According to PBEsol, Pb2PNbO6 (Pmm2) (on the lattice of Pb2AsNbO6) has a mean distance to the nearest neighbour of 1.946 Å and a mean distance from the P site to its first shell of neighbours of 1.543 Å.
At the PBEsol level, trigonal Co2NCl (P3m1, No. 156) (with the lattice vectors of Co2NBr) (remark: doubtful) shows a mean distance to the nearest neighbour of 1.955 Å and a mean distance from the Cl site to its 4 nearest neighbours of 2.411 Å.
At the PBEsol level, trigonal NbMoCSi (P3m1, No. 156) (with the lattice vectors of WMoCSi) shows a mean distance to the nearest neighbour of 2.257 Å and a mean distance from the Nb site to its 3 nearest neighbours of 2.228 Å.
At the PBE level, Sr2PbSnO6 (C2/m) (+4.5% biaxial strain in the (001) plane, other dimensions held) shows a mean distance to the nearest neighbour of 2.239 Å, a shortest distance from Sn to its first shell of neighbours of 2.123 Å and a longest distance from Sn to its first shell of neighbours of 2.163 Å.
According to PBEsol, monoclinic AlIn5As6 (Cm, No. 8) (uniaxial strain ∥ [010]: -3%, transverse dimensions constant) has a mean distance to the nearest neighbour of 2.532 Å, a shortest distance from As to its first shell of neighbours of 2.444 Å and a longest distance from As to its first shell of neighbours of 2.623 Å.
At the PBE level, cubic TiRh (Pm-3m, No. 221) (with the lattice vectors of FeRh) shows a mean distance to the nearest neighbour of 2.603 Å and a mean distance from the Ti site to its 8 nearest neighbours of 2.603 Å.
According to PBEsol, β-Sn3N4 has a mean distance to the nearest neighbour of 2.026 Å, a lattice constant a of 8.814 Å, a lattice constant c of 3.429 Å and a mean distance from the Sn site to its 4 nearest neighbours of 2.036 Å.
According to r2SCAN+rVV10, rhombohedral Mn2P2S3Se3 (R3, No. 146) (+1% biaxial strain parallel to (0001), zero out-of-plane strain) has a mean distance to the nearest neighbour of 2.217 Å, a shortest distance from Mn to its first shell of neighbours of 2.624 Å and a longest distance from Mn to its first shell of neighbours of 2.726 Å.
According to r2SCAN+D3(BJ), monoclinic ordered WS0.5Se1.5 (C2/m, No. 12) (+3% biaxial strain parallel to (100), zero out-of-plane strain) has a mean distance to the nearest neighbour of 2.488 Å, a shortest distance from Se to its first shell of neighbours of 2.546 Å and a longest distance from Se to its first shell of neighbours of 2.564 Å.
According to PBEsol, wurtzite HgSe (with the lattice vectors of CdSe) has a mean distance to the nearest neighbour of 2.635 Å and a mean distance from the Hg site to its 4 nearest neighbours of 2.638 Å.
At the PBE level, trigonal Pb3Cd3Sb2WO14 (P321, No. 150) (with the lattice vectors of Pb3Zn3Sb2WO14) shows a mean distance to the nearest neighbour of 1.990 Å and a mean distance from the Cd site to its 4 nearest neighbours of 2.153 Å.
At the PBE level, hexagonal RuIr (P-6m2, No. 187) (-3.6% biaxial strain parallel to (0001), zero out-of-plane strain) shows a mean distance to the nearest neighbour of 2.637 Å, a shortest distance from Ru to its first shell of neighbours of 2.637 Å and a longest distance from Ru to its first shell of neighbours of 2.661 Å.